Computed values

With LDA, we obtain for SrAg2SiTe4 (I222, orthorhombic) a volume of 28.1 Å³/atom.